DFT results

potassium orthovanadate (space group P2₁3, no. 198), (100) surface; r2SCAN (remark: perhaps lowered by a distortion); surface energy: 0.39 J/m2
Ba₂La₂MgZr₃O₁₂ (space group P1, no. 1), (1̄12) surface; r2SCAN; surface energy: 1.24 J/m2
YAl2 (space group Fd-3m), (311) surface; r2SCAN; surface energy: 1.40 J/m2
Pd₄Cu₃ (space group C2/m, no. 12), (111) surface; r2SCAN; surface energy: 1.72 J/m2
RaMnS₂ (space group Cmcm, no. 63), (010) surface, treated as non-magnetic; r2SCAN+rVV10; surface energy: 0.73 J/m2
trirutile zinc tantalate, (110) surface; r2SCAN; surface energy: 0.94 J/m2
Ho₃CuGeS₇ (space group P6₃, no. 173), (101̄0) surface; r2SCAN; surface energy: 0.68 J/m2
ordered Hf₀.₅Ti₀.₅N (space group P4/mmm, no. 123), (001) surface; r2SCAN; surface energy: 1.63 J/m2
LiCrSi₂O₆ pyroxene (space group C2/c, no. 15), (221̄) surface; r2SCAN+U; surface energy: 1.44 J/m2
SrSc2F8 (space group C2/m), (13-1) surface; r2SCAN; surface energy: 0.60 J/m2
Zn₃Al₂SeS₅ (space group R3, no. 146), (101̄0) surface; r2SCAN+rVV10; surface energy: 0.74 J/m2
SrPtSn (space group Pnma, no. 62), (101) surface; r2SCAN+rVV10; surface energy: 0.81 J/m2